Computed values

With PBEsol, we obtain for Sn2Si3 [Cm, #8] (lattice fixed to that of Ge2Si3) a wavenumber of the lowest-lying optical phonon at the Brillouin zone centre (negative if imaginary) of -38.69 cm⁻¹.